Calculated properties

r²SCAN molecular dynamics run on monolayer of MoS2, then modified (S replaced by 2 O: 2.9 per nm²), recoil ejection of S from the surface, individual trajectory of sulfur recoiling perpendicularly outward from 2.17 Å below the slab's highest atom, initial kinetic energy 7.75 eV, 4 S–Mo bonds to the surface, 0 K, 1.40 nm² cell finished: local magnetic moment in the atomic spheres of the S at 106.12 fs = 1.10 μ_B, local magnetic moment in the atomic spheres of the S at 130.12 fs = 1.12 μ_B, local magnetic moment in the atomic spheres of the S at 151.12 fs = 1.13 μ_B, local magnetic moment in the atomic spheres of the S at 172.12 fs = 1.13 μ_B